DFT results

With WC, we obtain for Au₂SrSi₂ (I4/mmm) (on the lattice of SrCu2Si2) a density of states within about 0.2 eV of the Fermi energy of 0.257 states/eV per atom.
Calculations on Mo₃TaN₄ (P3̄m1) with optB88-vdW yield a density of states within about 0.2 eV of the Fermi energy of 0.387 states/eV per atom.
Calculations on HfTaNi4Si4 (Cmmm) (at 20 GPa) with r²SCAN yield a lowest zone-center optical phonon frequency (negative if imaginary) of 109.8 cm^-1.
Calculations on ZrSSe (P2₁/m) with HSE06+D3 yield an atomic volume of 24.8 Å³ per atom.
Calculations on Ru₃Ta₂ (I4/mmm) with HSE (remark: doubtful: it includes the strain energy of another functional's geometry) yield an E_form of -0.45 eV per atom.
Calculations on PbGe₆Si (P3m1) with MS2 yield an E_form of 0.17 eV per atom.
With PBEsol0, we obtain for CsLuO2 (P63/mmc) a computed band-gap energy of 4.66 eV.
Calculations on CuSrO₂ (Cmcm) (at 2.5 GPa) with HSE yield a density of states within about 0.2 eV of the Fermi energy of 0.128 states/eV per atom.
With HSE, we obtain for LaAg₂As₂ (P3̄m1) (remark: without LO-TO splitting) a top zone-centre optical mode of 170 cm^-1.
Calculations on ScYSi₂ (Amm2) with SevenNet-0 (machine-learned potential) yield an E_form of -0.84 eV per atom.
Calculations on CoScH₆ (R3̄m) with GGA-PBEsol yield an atomic volume of 6.2 Å³ per atom.
With HSE, we obtain for MoGeAs (P3₂12) a density of states within about 0.2 eV of the Fermi energy of 0.488 states/eV per atom.
With PBEsol+D3, we obtain for SnKFI₂ (P2₁/m) (remark: doubtful: it includes the strain energy of another functional's geometry) an E_form of -1.68 eV per atom.
Calculations on Fe₂CaI₆ (C2/m) (on the lattice of PbFe2I6) with BEEF-vdW yield a total magnetic moment per atom of 0.89 μB per atom.
Calculations on NiLa₂N₂ (I4/mmm) with DFT-LDA yield an atomic volume of 16.3 Å³ per atom.
With HSE, we obtain for NbTaHf (Imma) a density of states within about 0.2 eV of the Fermi energy of 1.442 states/eV per atom.